First-principles data

Task: estimate the GGA-PBEsol result for olivine magnesium orthosilicate.
Answer: E_form -2.89 eV per atom
As measured, it has a formation enthalpy of -3.2189 eV/atom (298 K).

Q: What does r²SCAN give for alpha-ThSi2-type lanthanum disilicide [I4₁/amd] (non-spin-polarized)?
A: The E_form is -0.70 eV per atom.
In experiments on LaSi2 (I41/amd), the formation enthalpy is -183 kJ/mol (298 K).

Task: estimate the r2SCAN+rVV10 result for AgBiTe [C2/m].
Answer: E_form 0.01 eV per atom

Task: estimate the r²SCAN result for CuAl₃P₂Se₂ [P4̄m2].
Answer: E_form -0.74 eV per atom

Task: estimate the r2SCAN+rVV10 result for Pb2TeCl2 [P-3m1].
Answer: E_form -1.02 eV per atom

Task: estimate the r²SCAN result for MnPt₅Sn [P4/mmm].
Answer: E_form -0.46 eV per atom

Q: What does HSEsol give for Cu₂InAlTe₄ [I4̄]?
A: The E_form is -0.44 eV per atom.

Q: What does r²SCAN give for Y4GaSe3 [R-3m] (no spin)?
A: The E_form is -1.69 eV per atom.